{"formula": "rhenium diffusion along the (11-21)[1-100] symmetric tilt grain boundary in hexagonal close-packed ruthenium", "xc": "r2SCAN meta-GGA", "remark": "this method missed its lab check", "migration barrier of the Re_Ru–V_Ru complex in the [1-100] direction [eV]": 1.50, "migration barrier of the Re_Ru–V_Ru complex in the [11-2-6] direction [eV]": 1.56}